Calculated properties

CeFe2P2 (I4/mmm), Li_Ce, substituted fraction x = 1/5 by HSE06 => DOS within ~0.4 eV of E_F 0.396 states/eV per atom
Sn3GeCSi7 (Cm) by PBEsol => average distance from Ge to its 4 nearest neighbors 2.441 Å, average distance from C to its 4 nearest neighbors 2.027 Å
La2Rh3Ge (P6_3/mmc), neutral V_Ge, 36-site supercell by r2SCAN+SOC => DOS within ~0.4 eV of E_F 0.602 states/eV per atom
WTiO4 (P2_12_12), (100)-oriented surface, slab thickness = 9.3 Å by PBEsol => valence band maximum below the vacuum level 5.21 eV
Ga8PAs7 (Pmm2), neutral As-on-Ga antisite (site 5 of 5), 32-atom cell, from the pure elements by r2SCAN => defect formation enthalpy ΔH_f 2.54 eV
B3P2As (Pmm2) by r2SCAN => calculated largest gap near E_F 1.299 eV, calculated HOMO-LUMO gap 1.299 eV
BSiGeAs (P-4) by PBEsol => DOS within ~0.4 eV of E_F 0.060 states/eV per atom
Y3AsS2 (Immm), (100) surface, 5.9 Å film by PBEsol => DOS within ~0.2 eV of E_F 0.355 states/eV per atom
Mg3ZnSe4 (P-43m), Te_Se, substituted fraction x = 1/16 by HSE06 (remark: doubtful: it includes the strain energy of another functional's geometry) => substitution energy E_sub 0.81 eV
Fe4PtNi, (110)-cut slab, roughly 8 angstroms thick, using the ordered phase's crystallographic axes, outermost iron atoms replaced by ruthenium by r2SCAN => total magnetic moment per atom 1.26 μB per atom
Sc5SbP3Se (Cm) by PET-OMat-S (machine-learned potential) => enthalpy of formation -1.41 eV atom⁻¹
TaRhSi (Pnma), Nb substituting for Ta, 1 in 8 by HSE06 (remark: doubtful: the average over energy may be far from the value at the Fermi level itself, and can even change the other way) => DOS within ~0.4 eV of E_F 0.198 states/eV per atom